DFT-PBEsol run on Ti at the Σ9 (221)[1-10] symmetric tilt grain boundary in bcc Mo, one solute atom per 0.89 nm² (remark: the same calculation in r2SCAN missed its lab check) finished: impurity segregation energy from substitutional solution in bulk molybdenum, energetically most favourable site (negative if bound) = -0.21 eV